Simulation summary

Cs2LiCoC6N6 (Fm-3m), neutral interstitial carbon, 32-atom simulation cell, with respect to the elemental phases by revTPSS (remark: doubtful: it includes the strain energy of another functional's geometry) -> formation enthalpy 7.10 eV
VSeSH (Pm) by rev-vdW-DF2 -> median photon energy of the optical transitions 3.244 eV, excess enthalpy over a mechanical mixture of R3m VSe2H and R3m VS2H -0.832 meV per atom, reciprocal of the direction-averaged inverse hole effective mass 2.283 m0
TaRu5Si4 (P4/mmm) by PET-OMAD-S (machine-learned potential) -> average volume per atom 12.9 Å^3/atom
SrHN (I4mm), (110) surface, 13.2 Å film by r2SCAN -> computed minimum vertical band gap 1.342 eV